Computed values

Mg$_5$S$_4$Se$_2$Sr (C2) by LDA (remark: doubtful: it includes the strain energy of another functional's geometry) -> alloy formation enthalpy from the C2/m parent compounds SrMg$_5$Se$_6$ and SrMg$_5$S$_6$ 9.987 meV per atom